With r2SCAN ΔSCF on r2SCAN+rVV10 geometries, we obtain for a surface Cu atom (bonded to 8 Cu, and to N of the adsorbate; 0.3 Å above the adsorbate-free surface's top heavy atom) beside intact adsorbed HfCp(NMe2)3 on bare Cu(100) (coverage 0.99 per nm²) (remark: its lab check passed, but had no case like this) a Cu 2p3/2 core-level binding energy relative to EF (calibrated against one experimental peak) of 932.58 eV, a XPS chemical shift of Cu 2p3/2 from the substrate component of -0.23 eV, a Cu 2p3/2 BE shift from the substrate line (initial-state part only) of -0.33 eV and a screening component of the substrate-referenced copper 2p3/2 binding-energy shift of 0.10 eV.

With HSE06 ΔSCF on r2SCAN+rVV10 geometries, we obtain for a surface Cu atom (bonded to H and O, and to Si of the adsorbate; 0.7 Å below the adsorbate-free surface's top heavy atom) beside reacted trisilylamine (split into H8NSi3 (on Cu and O) and H (on Cu)) on bare Cu2O (111) substrate (adsorbate coverage of 0.81 per nm²) (remark: its lab check passed, but had no case like this; another termination may be more stable; the surface is metastable, as it has a lower form; its calibration, in a metal, may not carry over; other products may be lower; less sure for a transition metal in a compound) a Cu 2p3/2 binding energy (referenced to the vacuum level of the adsorbate-free surface, calibrated to one measured line) of 938.16 eV.